r²SCAN gives a neutral Si vacancy (V(Si)) (site 8 of 8) in Si2CGe (Cm) (48-atom cell) a density of states within about 0.4 eV of the Fermi energy of 0.141 states/eV per atom.